First-principles data

scalar-relativistic CCSD(T) gives a neutral Si atom interacting with a neutral Ir atom in vacuum (lowest electronic state found, relative to the separate atoms) (remark: not checked against measurements) a V(r = 0.5 Å) of 1537.2 eV, a V(r = 0.6 Å) of 847.3 eV, a V(r = 0.7 Å) of 500.5 eV and a V(r = 0.8 Å) of 307.1 eV.
scalar-relativistic r²SCAN predicts that a neutral As atom interacting with a neutral Te atom in vacuum (lowest electronic state found, relative to the separate atoms) (remark: not checked against measurements) has a V(r = 0.3 Å) of 10209.4 eV, a V(r = 0.35 Å) of 6916.6 eV, a V(r = 0.45 Å) of 3430.6 eV, a V(r = 0.5 Å) of 2475.2 eV, a V(r = 0.6 Å) of 1396.1 eV and a V(r = 0.7 Å) of 838.3 eV.
scalar-relativistic ωB97M-V predicts that a neutral Mg atom interacting with a neutral Sr atom in vacuum (lowest electronic state found, relative to the separate atoms) (remark: not checked against measurements) has a V(r = 1.8 Å) of 8.853 eV, a V(r = 2 Å) of 5.976 eV, a V(r = 2.2 Å) of 4.187 eV, a V(r = 2.4 Å) of 2.937 eV, a V(r = 2.6 Å) of 1.879 eV and a V(r = 2.8 Å) of 1.149 eV.
scalar-relativistic r²SCAN predicts that a neutral Ne atom interacting with a neutral Sr atom in vacuum (lowest electronic state found, relative to the separate atoms) (remark: not checked against measurements) has a V(r = 0.5 Å) of 802.3 eV, a V(r = 0.6 Å) of 468.4 eV, a V(r = 0.7 Å) of 274.7 eV, a V(r = 0.8 Å) of 165.4 eV, a V(r = 0.9 Å) of 104.5 eV and a V(r = 1 Å) of 68.87 eV.
scalar-relativistic Hartree-Fock gives a neutral Be atom interacting with a neutral Zn atom in vacuum (lowest electronic state found, relative to the separate atoms) (remark: not checked against measurements) a V(r = 0.1 Å) of 8511.4 eV, a V(r = 0.125 Å) of 5928.9 eV, a V(r = 0.15 Å) of 4312.0 eV, a V(r = 0.2 Å) of 2458.1 eV, a V(r = 0.25 Å) of 1507.6 eV and a V(r = 0.3 Å) of 985.2 eV.
scalar-relativistic MP2 predicts that an isolated pair of neutral Na and Pb atoms (lowest electronic state found, relative to the separate atoms) (remark: not checked against measurements; lacks spin-orbit coupling, which matters here) has a V(r = 0.9 Å) of 187.3 eV, a V(r = 1 Å) of 120.9 eV, a V(r = 1.1 Å) of 77.76 eV, a V(r = 1.2 Å) of 50.64 eV, a V(r = 1.3 Å) of 33.52 eV and a V(r = 1.4 Å) of 22.54 eV.
scalar-relativistic Hartree-Fock gives an isolated pair of neutral Lu and Bi atoms (lowest electronic state found, relative to the separate atoms) (remark: not checked against measurements; lacks spin-orbit coupling, which matters here) a V(r = 1.2 Å) of 150.0 eV, a V(r = 1.3 Å) of 101.6 eV, a V(r = 1.4 Å) of 69.51 eV, a V(r = 1.5 Å) of 47.89 eV, a V(r = 1.6 Å) of 33.02 eV and a V(r = 1.8 Å) of 15.79 eV.
scalar-relativistic MP2 gives an isolated pair of neutral Be and Bi atoms (lowest electronic state found, relative to the separate atoms) (remark: not checked against measurements; lacks spin-orbit coupling, which matters here) a V(r = 1.4 Å) of 11.67 eV, a V(r = 1.5 Å) of 7.648 eV, a V(r = 1.6 Å) of 4.748 eV, a V(r = 1.8 Å) of 1.472 eV, a V(r = 2 Å) of 0.224 eV and a V(r = 2.2 Å) of -0.463 eV.